Calculated properties

| formula | space group | system | functional | theoretical band gap [eV] |
|---|---|---|---|---|
| Ca1 Y8 (110) surface | I4/mmm, #139 | 7.5 Å thin film | BEEF-vdW | 0.00 |